DFT results

hafnium mononitride (Fm3̄m, no. 225), Y at the Hf position by RPBE on r2SCAN geometries (remark: not checked against measurements) => solution energy (against bulk Y and bulk Hf) -0.12 eV
platinum dialuminide (Fm3̄m, no. 225), Cd at the Pt position by DFT-r2SCAN (remark: not checked against measurements) => solution energy (against bulk Cd and bulk Pt) 3.38 eV
cobalt monosilicide (P2₁3, no. 198), N interstitial, most stable site, N next to 2 Si and 3 Co, N taken from NH3 with release of H2 by RPBE on rescaled r2SCAN geometries (remark: not checked against measurements) => solution energy (without zero-point energy) 3.92 eV, solution energy (with zero-point energy from r2SCAN) 3.54 eV
zirconium diboride (P6/mmm, no. 191), Bi at the Zr position, rich limits set by the pure elements or spontaneous vacancies, ignoring other compounds by DFT-r2SCAN (remark: not checked against measurements; may not be converged with the cell's size) => solution energy (Zr-rich, Bi from bulk Bi) 8.52 eV, solution energy (B-rich, Bi from bulk Bi) 5.32 eV
trinickel aluminide (Pm3̄m, no. 221), S at a vacancy trap on the Al sublattice, S next to 12 Ni, including the vacancy's formation, S taken from H2S with release of H2, removed Al referred to the pure element by DFT-r2SCAN (remark: not checked against measurements; run without spin, though r2SCAN would give the crystal moments) => solution energy (without zero-point energy) 2.34 eV, solution energy (with zero-point energy) 2.24 eV
Co (Fm-3m), interstitial P, ferromagnetic, most stable site, P taken from P2 gas by PBEsol on rescaled RPBE geometries (remark: not checked against measurements) => solution energy (without zero-point energy) 0.12 eV, solution energy (with zero-point energy from RPBE) 0.17 eV
zirconium monocarbide (Fm3̄m, no. 225), Ag at the C position by optB86b-vdW on r2SCAN geometries (remark: not checked against measurements) => solution energy (against bulk Ag and diamond) 4.40 eV
niobium(IV) carbide (Fm3̄m, no. 225), In at the Nb position by DFT-r2SCAN (remark: not checked against measurements) => solution energy (against bulk In and bulk Nb) 4.91 eV
titanium diboride (P6/mmm, no. 191), Ge at the B position by optB86b-vdW on r2SCAN geometries (remark: not checked against measurements; may not be converged with the cell's size) => solution energy (against bulk Ge and bulk B) 4.37 eV
TiSi2 (Cmcm), Be on Si's site, the lowest of the inequivalent sites, rich limits set by the pure elements or spontaneous vacancies, ignoring other compounds by RPBE on r2SCAN geometries (remark: not checked against measurements) => solution energy (Ti-rich, Be from bulk Be) -0.78 eV, solution energy (Si-rich, Be from bulk Be) -0.09 eV
cobalt disilicide (Fm3̄m, no. 225), H at a vacancy trap on the Co sublattice, H next to 2 Si, including the vacancy's formation, H taken from H2 gas, removed Co referred to the pure element by r2SCAN+rVV10 on rescaled r2SCAN geometries (remark: not checked against measurements) => solution energy (without zero-point energy) 2.58 eV, solution energy (with zero-point energy from r2SCAN) 2.61 eV
trimolybdenum silicide (Pm3̄n, no. 223), Y at the Si position by optB86b-vdW on r2SCAN geometries (remark: not checked against measurements) => solution energy (against bulk Y and bulk Si) 4.10 eV